At the transition-state theory with Eckart tunneling on r2SCAN-D4//ωB97X-D3(BJ) level, the gas-phase ligand exchange MoCp2Cl2 + AlCl3 → MoCpCl3 + AlCpCl2 (remark: not checked against measurements; one step's saddle wasn't found in DFT; needs a change of spin, so may be far slower; another path, which needs no crossing of spins, may set the rate; the pair may be trapped as a complex) shows a base-10 logarithm of the bimolecular rate constant in cm³ molecule⁻¹ s⁻¹ for the triplet path at 100 °C in the high-pressure limit of -18.8, a base-10 logarithm of the bimolecular rate constant in cm³ molecule⁻¹ s⁻¹ for the triplet path at 200 °C in the high-pressure limit of -18.0, a base-10 logarithm of the bimolecular rate constant in cm³ molecule⁻¹ s⁻¹ for the triplet path at 300 °C in the high-pressure limit of -17.4 and a base-10 logarithm of the bimolecular rate constant in cm³ molecule⁻¹ s⁻¹ for the triplet path at 400 °C in the high-pressure limit of -17.0.

At the transition-state theory with Eckart tunneling on PW6B95-D3(BJ)//ωB97X-D3(BJ) level, the gas-phase addition Mo((CH3)3CN)2Cl2 + H2O → Mo((CH3)3CNH)((CH3)3CN)(OH)Cl2 (remark: not checked against measurements; may be far slower at low pressure) shows a common logarithm of the high-pressure limiting rate coefficient in cm³ molecule⁻¹ s⁻¹ at 100 °C of -21.0, a common logarithm of the high-pressure limiting rate coefficient in cm³ molecule⁻¹ s⁻¹ at 200 °C of -19.7, a common logarithm of the high-pressure limiting rate coefficient in cm³ molecule⁻¹ s⁻¹ at 300 °C of -18.7 and a common logarithm of the high-pressure limiting rate coefficient in cm³ molecule⁻¹ s⁻¹ at 400 °C of -18.0.